First-principles data

[r2SCAN+rVV10] one Rh atom on free-standing monolayer h-BN with a Stone-Wales defect, where it lands from above (remark: the atom heals the defect): Bader charge of Rh = 0.17 e, Hirshfeld moment of Rh = 0.92 μB, net spin moment = 1 μB, shortest Rh-N distance = 2.18 Å, shortest Rh-B distance = 2.19 Å
[r2SCAN on r2SCAN+rVV10 geometries] bare (111)-oriented rhodium surface, surface Rh atom (bonded to 9 Rh, and to In of the adsorbate; level with the adsorbate-free surface's top heavy atom; one of 3 alike) beside the adsorbed product of the step InMe3 → InMe2* + Me*, adsorbate coverage of 1.01 per nm² (remark: the product may have lower forms): Bader charge of Rh (ground state) = -0.18 e, Bader charge of Rh (with the core hole, counting its charge) = -0.27 e